Computed values

| Crystal | Symmetry | Method | V/N [Å³ per atom] |
|---|---|---|---|
| Fe7MnC | #107 | r²SCAN | 11.3 |